DFT-PBEsol run on PbSnO3 (lead metastannate) [R-3c, #167], (11-20) slab, 5.8 Å film finished: surface energy per unit area = 0.44 J/m2
DFT-HSE06 run on SnIn4Ag3 [P3m1, #156], point defect Pb_Sn, 1 in 4 (remark: doubtful: the cells may differ in a second way, such as a distortion that only some of them made, so their differences needn't come from the stated change) finished: density of states within about 0.4 eV of the Fermi energy = 0.336 states/eV per atom
DFT-r2SCAN run on Ir3Ru [P63/mmc, #194] finished: density of states within about 0.4 eV of the Fermi energy = 1.070 states/eV per atom
BEEF-vdW run on ordered WS1.5Se0.5 [P2/m, #10] finished: atomic volume = 20.3 Å^3/atom
DFT-r2SCAN run on NbTlNa2O4 [I-42m, #121], neutral point defect Vac_O, 32-atom cell finished: strong-absorption edge at α = 10 × 10⁴ cm⁻¹ = 1.823 eV, R at 589 nm = 14.49 %, index of refraction at 589 nm = 2.121, k at 589 nm = 0.425, index of refraction at 193 nm = 2.324, k at 193 nm = 1.131
MACE-MPA-0 (machine-learned potential) run on La2Ru2Al [C2/c] finished: Voigt–Reuss–Hill shear modulus = 17.38 GPa, Young's modulus (Voigt–Reuss–Hill average) = 48.78 GPa, isotropic Poisson ratio (VRH) = 0.403, aggregate compressional wave velocity VP = 3.758 km s⁻¹, polycrystalline shear wave velocity = 1.513 km s⁻¹, Debye temperature from elastic constants = 181.6 K
rMS-RPBEl run on roterbärite (BiPdCuSe3), (010) slab, 7.9 Å film finished: VBM depth below vacuum = 4.99 eV
PET-MAD-S 1.6 (machine-learned potential) run on Sc2S3 [Fddd], (001) surface, 16.4 Å film finished: surface energy per unit area = 0.62 J/m2
DFT (LDA) run on AgPt2 [P21/m, #11] finished: density of states within about 0.4 eV of the Fermi energy = 1.018 states/eV per atom
DFT-PBEsol run on Ga4In3Sb7 [P1, #1], neutral point defect Sb_i, 28-atom cell finished: maximum host-atom displacement Δr_max = 2.194 Å
r2SCAN+D3(BJ) run on Ga6S6Te2Se [C2/m, #12] (remark: doubtful: it includes the strain energy of another functional's geometry) finished: mixing enthalpy with respect to R-3m Ga2S2Te and R-3m Ga2S2Se = 12.31 meV/atom
DFT-HSE06 run on Hf2GaC [R-3m], neutral C vacancy, 28-atom cell finished: density of states within about 0.4 eV of the Fermi energy = 0.280 states/eV per atom